DFT results

At the r2SCAN+U+rVV10 level, VH2Cl6 (C2) shows an electron density of states mass of 6.5 m_e, an effective density of conduction states at 300 K of 4.2e+20 per cm³, a distance to the next conduction band of its spin of 0.04 eV, a distance to the conduction bottom of the other spin of 0.89 eV, a hole mass of 7.4 m_e and a hole density of states mass of 6.1 m_e.